| Crystal | System | Functional | Remark | Core-level Mo 3d5/2 binding-energy shift (relative to Mo bonded to 12 C in gaseous Mo(C6H6)2, after adding the adsorbate-free surface's work function) [eV] |
|---|---|---|---|---|
| clean Ru(0001) surface | Mo atom (in C12H10Mo; bonded to 10 C, and to 2 Ru of the surface) of reacted Mo(C6H6)2 (split into C12H10Mo (on Ru) and 2 × H (on Ru)), coverage 0.99 per nm² | RPBE ΔSCF on r2SCAN+rVV10 geometries | not checked against measurements; other products may be lower; less sure for a transition metal in a compound | 0.37 |